First-principles data

Compound  Space group  Method  Result
C18H16CoN14O2  P-1  r2SCAN+rVV10 shifted to the HSE06 gap  direct-transition absorption onset at α = 1 × 10⁴ cm⁻¹ 4.77 eV; calculated E_onset − Eg 0.92 eV; direct-transition absorption onset at α = 10 × 10⁴ cm⁻¹ 5.14 eV; direct optical absorption coefficient α at λ = 589 nm 0.00 per μm; theoretical maximum power conversion efficiency of a 0.5 μm thick solar cell from direct absorption 0.0 %
NiB2S4O16  C2/c  r2SCAN+U  Vzz at the Ni nucleus -3.17 ×10²¹ V/m²; (Vxx − Vyy)/Vzz at the Ni site 0.07; Ni quadrupolar coupling constant CQ (absolute value) 12.4 MHz; Ni NQR frequency ν_NQR (highest line) 6.21 MHz; Vzz at the B nucleus 0.35 ×10²¹ V/m²; (Vxx − Vyy)/Vzz at the B site 0.42
Pt5Te4  P21/c  DFT-r2SCAN  elastic constant C46 -0.4 GPa
C16H22F4I2N2  P-1  r2SCAN+rVV10  E_above_hull 241 meV per atom; cohesion energy 4.41 eV atom⁻¹; ρ 2.14 g/cm3; ΔEf with SOC -0.257 eV atom⁻¹